When MgCuZn2Se4 (I-42m) is calculated with BEEF-vdW, the volume is 24.3 Å³/atom.
We ran DFT (LDA) on SrGa2S4 (strontium gallium sulfide) (#97) and found that its volume is 22.1 Å³/atom.